* Cu3SbSe4 (space group I-42m), Ga substituting for Sb, 1 in 4: DFT (PBEsol) substitution energy -1.30 eV
* ScNbPt₂Sn₂ (100) (space group #31), 8.8-Å-thick slab: rev-vdW-DF2 ionization potential (IP) 4.35 eV